Computed values

A neutral Mg-on-Au antisite defect (Mg$_{\mathrm{Au}}$) in tetragonal Mg$_{3}$Pt$_{2}$Au in No. 123 (54-atom supercell) was studied in r²SCAN, where its average outward displacement of the defect's nearest neighbors equals 0.018 angstrom and its maximum host-atom displacement equals 0.130 angstrom.

Within r²SCAN, a neutral Hf-on-Zn antisite in HfPt9Zn2 in P4/mmm (24-atom cell) is found to have an average outward displacement of the defect's nearest neighbors of 0.019 angstrom and a maximum host-atom displacement of 0.070 angstrom.

A neutral Th vacancy in Th3Sb4 in I-43d (28-atom cell) was studied in r²SCAN, where its average outward displacement of the defect's nearest neighbors equals 0.009 angstrom and its maximum host-atom displacement equals 0.101 angstrom.

A neutral Sn vacancy (V$_{\mathrm{Sn}}$) in orthorhombic Ba$_{5}$Ag$_{2}$Sn in No. 69 (32-atom supercell) was studied in GGA-PBEsol, where its average outward displacement of the defect's nearest neighbors equals 0.094 angstrom and its maximum host-atom displacement equals 0.324 angstrom.

Within r²SCAN, a neutral Rh vacancy (V$_{\mathrm{Rh}}$) in orthorhombic La$_{2}$RhGe in No. 38 (24-atom supercell) is found to have an average outward displacement of the defect's nearest neighbors of 0.105 angstrom and a maximum host-atom displacement of 0.251 angstrom.

Within r²SCAN, a neutral Pt-on-Zr antisite defect (Pt$_{\mathrm{Zr}}$) (15-fold site) in orthorhombic Zr$_{5}$Rh$_{2}$Pt in No. 69 (32-atom supercell) is found to have an average outward displacement of the defect's nearest neighbors of -0.021 angstrom and a maximum host-atom displacement of 0.486 angstrom.

A neutral Nb-on-Ti antisite defect (Nb$_{\mathrm{Ti}}$) in trigonal TiHf$_{4}$NbC$_{6}$ in No. 156 (48-atom supercell) was studied in r²SCAN, where its average outward displacement of the defect's nearest neighbors equals 0.012 angstrom and its maximum host-atom displacement equals 0.026 angstrom.

A neutral N vacancy (V$_{\mathrm{N}}$) in orthorhombic AgNCO in No. 63 (32-atom supercell) was studied in r2SCAN+D3(BJ), where its average outward displacement of the defect's nearest neighbors equals -0.619 angstrom and its maximum host-atom displacement equals 1.576 angstrom.

Within r²SCAN, a neutral In vacancy (V$_{\mathrm{In}}$) (site 2 of 2) in orthorhombic In$_{3}$AlAs$_{4}$ in No. 38 (32-atom supercell) is found to have an average outward displacement of the defect's nearest neighbors of -0.305 angstrom and a maximum host-atom displacement of 0.371 angstrom.

Within r²SCAN, a neutral Pd vacancy (V$_{\mathrm{Pd}}$) in tetragonal BaCa$_{3}$Pd in No. 107 (25-atom supercell) is found to have an average outward displacement of the defect's nearest neighbors of 0.034 angstrom and a maximum host-atom displacement of 0.065 angstrom.

A neutral Li vacancy in LiCuAl2Se4 in I-4 (64-atom cell) was studied in r²SCAN, where its average outward displacement of the defect's nearest neighbors equals -0.123 angstrom and its maximum host-atom displacement equals 0.123 angstrom.

Within r²SCAN, a neutral Pt-on-As antisite in LaPtAs in P63/mmc (36-atom cell) is found to have an average outward displacement of the defect's nearest neighbors of 0.080 angstrom and a maximum host-atom displacement of 0.097 angstrom.

A neutral Ni-on-Mn antisite defect (Ni$_{\mathrm{Mn}}$) in rhombohedral Ca$_{3}$MnNiO$_{6}$ in No. 167 (44-atom supercell) was studied in r²SCAN (remark: not the ground state), where its average outward displacement of the defect's nearest neighbors equals -0.021 angstrom and its maximum host-atom displacement equals 0.025 angstrom.

Within r²SCAN, a neutral S vacancy in MgCdS2 in P-4m2 (32-atom cell) is found to have an average outward displacement of the defect's nearest neighbors of -0.241 angstrom and a maximum host-atom displacement of 0.624 angstrom.

A neutral Fe vacancy (V$_{\mathrm{Fe}}$) (site 3 of 3) in tetragonal Fe$_{7}$Ga in No. 139 (32-atom supercell) was studied in r²SCAN, where its average outward displacement of the defect's nearest neighbors equals -0.052 angstrom and its maximum host-atom displacement equals 0.164 angstrom.

Within r²SCAN, a neutral Al vacancy in In3AlAs2Sb2 in Pmm2 (32-atom cell) is found to have an average outward displacement of the defect's nearest neighbors of -0.145 angstrom and a maximum host-atom displacement of 0.268 angstrom.

Within r²SCAN, a neutral K vacancy (V$_{\mathrm{K}}$) in orthorhombic Cs$_{3}$KCl$_{4}$ in No. 65 (32-atom supercell) is found to have an average outward displacement of the defect's nearest neighbors of 0.356 angstrom and a maximum host-atom displacement of 0.387 angstrom.

A neutral Zn vacancy in MgZn2O3 in P-3m1 (24-atom cell) was studied in r²SCAN, where its average outward displacement of the defect's nearest neighbors equals 0.118 angstrom and its maximum host-atom displacement equals 0.138 angstrom.

A neutral Cs vacancy (V$_{\mathrm{Cs}}$) in cubic Cs$_{2}$KTiF$_{6}$ in No. 225 (30-atom supercell) was studied in GGA-PBEsol, where its average outward displacement of the defect's nearest neighbors equals 0.096 angstrom and its maximum host-atom displacement equals 0.153 angstrom.

Within r²SCAN, a neutral Ir-on-La antisite defect (Ir$_{\mathrm{La}}$) in tetragonal LaIrGe$_{2}$Si in No. 107 (25-atom supercell) is found to have an average outward displacement of the defect's nearest neighbors of -0.020 angstrom and a maximum host-atom displacement of 0.155 angstrom.

Within r²SCAN, a neutral Zr vacancy (site 1 of 2) in Zr6GaAl in P-6m2 (24-atom cell) is found to have an average outward displacement of the defect's nearest neighbors of -0.061 angstrom and a maximum host-atom displacement of 0.275 angstrom.

A neutral Hf vacancy (V$_{\mathrm{Hf}}$) (site 1 of 2) in tetragonal Hf$_{2}$TiNbN$_{4}$ in No. 119 (32-atom supercell) was studied in r²SCAN, where its average outward displacement of the defect's nearest neighbors equals 0.050 angstrom and its maximum host-atom displacement equals 0.145 angstrom.

Within r²SCAN, a neutral Pd vacancy (V$_{\mathrm{Pd}}$) in tetragonal RuPt$_{6}$Pd in No. 123 (32-atom supercell) is found to have an average outward displacement of the defect's nearest neighbors of -0.058 angstrom and a maximum host-atom displacement of 0.074 angstrom.

A neutral Ba vacancy (V$_{\mathrm{Ba}}$) (site 1 of 2) in monoclinic Ba$_{3}$TaSn$_{2}$O$_{9}$ in No. 10 (30-atom supercell) was studied in r²SCAN, where its average outward displacement of the defect's nearest neighbors equals 0.093 angstrom and its maximum host-atom displacement equals 0.198 angstrom.